Calculated properties

The C–Y complex (C_{O}–Y_{Al}) in α-Al₂O₃ in R3̄c, rhombohedral (charge +1, spin 1/2, about C1 symmetry, nucleus: O with 4 Al at 1.84 to 1.99 Å, 2.49 Å from the atom with the most spin) was studied in DD-PBE0 on HSE06 geometries (remark: a lower, rearranged state exists), where its a_iso(¹⁷O) equals -23.9 MHz, its A_dip(¹⁷O) (A∥ = A_iso + 2A_dip) equals -9.94 MHz, its ¹⁷O CQ equals 2.55 MHz and its Voronoi spin population of the atom equals 0.057 electrons.
Vanadium replacing Hf in monoclinic HfO₂ (charge -1, spin 1, about C1 symmetry, nucleus: O with 3 Hf at 2.12 to 2.22 Å and 1 V at 2.15 Å, 2.15 Å from the atom with the most spin) was studied in PBEsol on HSE06 geometries, where its a_iso(¹⁷O) equals 1.99 MHz, its A_dip(¹⁷O) (A∥ = A_iso + 2A_dip) equals -1.47 MHz, its ¹⁷O CQ equals -1.20 MHz and its Voronoi spin population of the atom equals 0.015 electrons.
Cr replacing Zr (Cr_{Zr}) in monoclinic ZrO₂ (charge -1, spin 3/2, about C1 symmetry, nucleus: O with 1 Cr at 2.09 Å and 3 Zr at 2.15 to 2.26 Å, 2.09 Å from the atom with the most spin) was studied in r²SCAN on HSE06 geometries (remark: in a test radical the isotropic part was over 25% off the all-electron value), where its a_iso(¹⁷O) equals 0.75 MHz and its A_dip(¹⁷O) (A∥ = A_iso + 2A_dip) equals 0.70 MHz.
Within HSE06, Mg on In's site next to N on O's site in bixbyite In2O3 in Ia-3 (charge +1, spin 1/2, on the In site with 6 O at a mean 2.19 Å, about C1 symmetry, nucleus: O with 1 Mg at 2.03 Å and 3 In at 2.13 to 2.23 Å, 3.16 Å from the atom with the most spin) is found to have an a_iso(¹⁷O) of -6.33 MHz, an A_dip(¹⁷O) (A∥ = A_iso + 2A_dip) of -3.38 MHz, a ¹⁷O CQ of 3.43 MHz, a nuclear quadrupole coupling asymmetry η of 0.83, a Voronoi spin population of the atom of 0.020 electrons and a local s-channel spin population (PAW-sphere projection) of 0.001 electrons.
Within PBEsol on HSE06 geometries, W replacing Hf (W_{Hf}) in HfZrO₄ in Pc, monoclinic (polar orthorhombic phase, Hf and Zr in alternate (001) planes, charge +1, spin 1/2, about C1 symmetry, nucleus: O with 1 W at 2.06 Å, 2 Zr at 2.17 to 2.32 Å and 1 Hf at 2.28 Å, 2.06 Å from the atom with the most spin) is found to have an a_iso(¹⁷O) of 1.46 MHz, an A_dip(¹⁷O) (A∥ = A_iso + 2A_dip) of -4.56 MHz, a ¹⁷O CQ of -1.90 MHz and a Voronoi spin population of the atom of 0.042 electrons.
Within r²SCAN on HSE06 geometries, Ru replacing Ge (Ru_{Ge}) in rutile GeO₂ in P4₂/mnm, tetragonal (charge 0, spin 1, about D2h symmetry, nucleus: O with 2 Ge at 1.88 Å and 1 Ru at 1.95 Å, 1.95 Å from the atom with the most spin, mean of 2 alike) (remark: in a test radical the isotropic part was over 25% off the all-electron value) is found to have an a_iso(¹⁷O) of -3.77 MHz and an A_dip(¹⁷O) (A∥ = A_iso + 2A_dip) of -5.03 MHz.
The Ge–Cu complex (Ge_{Si}–Cuᵢ) in quartz (SiO₂) in P3₂21, trigonal (charge +2, spin 1/2, about C1 symmetry, nucleus: O with 2 Si at 1.68 to 1.69 Å and 1 Cu at 1.90 Å, 1.9 Å from the atom with the most spin) was studied in HSE06, where its a_iso(¹⁷O) equals -29.5 MHz, its A_dip(¹⁷O) (A∥ = A_iso + 2A_dip) equals -10.0 MHz, its ¹⁷O CQ equals 5.39 MHz, its nuclear quadrupole coupling asymmetry η equals 0.49, its Voronoi spin population of the atom equals 0.051 electrons and its local s-channel spin population (PAW-sphere projection) equals 0.004 electrons.
Within r²SCAN on HSE06 geometries, Te replacing O (Te_{O}) in monoclinic Ga₂O₃ (charge +1, spin 1/2, on the O site with 3 Ga at a mean 1.91 Å, about Cs symmetry, nucleus: O with 3 Ga at 1.85 to 1.94 Å, 3.26 Å from the atom with the most spin, mean of 2 alike) (remark: this charge is never the stable one; in a test radical the isotropic part was over 25% off the all-electron value) is found to have an a_iso(¹⁷O) of -18.1 MHz and an A_dip(¹⁷O) (A∥ = A_iso + 2A_dip) of -4.73 MHz.
An oxygen divacancy (V_{O}–V_{O}) in ZrSiO₄ in I4₁/amd, tetragonal (charge +1, spin 1/2, about C2v symmetry, nucleus: O with 1 Si at 1.65 Å and 2 Zr at 2.15 to 2.29 Å, 1.65 Å from the atom with the most spin, mean of 2 alike) was studied in r²SCAN on HSE06 geometries (remark: in a test radical the isotropic part was over 25% off the all-electron value), where its a_iso(¹⁷O) equals -4.63 MHz and its A_dip(¹⁷O) (A∥ = A_iso + 2A_dip) equals -4.65 MHz.
Within DD-PBE0 on HSE06 geometries, Na on Mg's site in MgO in Fm-3m (charge 0, spin 1/2, about Cs symmetry, nucleus: O with 6 Mg at 2.09 to 2.13 Å, 2.9 Å from the atom with the most spin, mean of 2 alike) (remark: HSE06, which gave the structure, may spread the hole too far; its structure isn't quite that of the measured centre) is found to have an a_iso(¹⁷O) of -2.74 MHz, an A_dip(¹⁷O) (A∥ = A_iso + 2A_dip) of -6.53 MHz, a ¹⁷O CQ of -0.89 MHz and a Voronoi spin population of the atom of 0.036 electrons.
Within PBEsol on HSE06 geometries, Tc replacing Sn (Tc_{Sn}) in rutile SnO₂ (charge 0, spin 3/2, about D2h symmetry, nucleus: O with 1 Tc at 2.02 Å and 2 Sn at 2.07 Å, 2.02 Å from the atom with the most spin, mean of 4 alike) is found to have an a_iso(¹⁷O) of 0.57 MHz, an A_dip(¹⁷O) (A∥ = A_iso + 2A_dip) of -3.30 MHz, a ¹⁷O CQ of 5.86 MHz and a Voronoi spin population of the atom of 0.100 electrons.
Within PBEsol on HSE06 geometries, Mn on Si's site in Si2N2O in Cmc21 (charge -1, spin 2, about C1 symmetry, nucleus: O with 1 Si at 1.60 Å and 1 Mn at 1.81 Å, 1.81 Å from the atom with the most spin) is found to have an a_iso(¹⁷O) of -1.15 MHz, an A_dip(¹⁷O) (A∥ = A_iso + 2A_dip) of 2.70 MHz, a ¹⁷O CQ of -3.23 MHz and a Voronoi spin population of the atom of 0.108 electrons.
Fe replacing Y (Fe_{Y}) in cubic Y₂O₃ (charge -2, spin 3/2, on the Y site with 6 O at a mean 2.28 Å, about C1 symmetry, nucleus: O with 3 Y at 2.17 to 2.23 Å, 2.84 Å from the atom with the most spin) was studied in PBEsol on HSE06 geometries, where its a_iso(¹⁷O) equals -3.02 MHz, its A_dip(¹⁷O) (A∥ = A_iso + 2A_dip) equals -1.53 MHz, its ¹⁷O CQ equals -0.77 MHz and its Voronoi spin population of the atom equals 0.022 electrons.
Within r²SCAN on HSE06 geometries, the Ag–Al complex (Ag_{Zn}–Al_{Zn}) in ZnO (charge +1, spin 1/2, about C1 symmetry, nucleus: O with 3 Zn at 1.94 to 1.99 Å and 1 Ag at 2.13 Å, 2.13 Å from the atom with the most spin) (remark: in a test radical the isotropic part was over 25% off the all-electron value) is found to have an a_iso(¹⁷O) of -17.2 MHz and an A_dip(¹⁷O) (A∥ = A_iso + 2A_dip) of -16.9 MHz.
Ta replacing Ti (Ta_{Ti}) in rutile TiO₂ (charge 0, spin 1/2, about C2v symmetry, nucleus: O with 3 Ti at 1.86 to 2.03 Å, 2.03 Å from the atom with the most spin, mean of 2 alike, the higher in isotropic coupling's size of 2 such) was studied in DD-PBE0 on HSE06 geometries (remark: the defect's images may have set the spin's place), where its a_iso(¹⁷O) equals 5.32 MHz, its A_dip(¹⁷O) (A∥ = A_iso + 2A_dip) equals -2.43 MHz and its Voronoi spin population of the atom equals 0.012 electrons.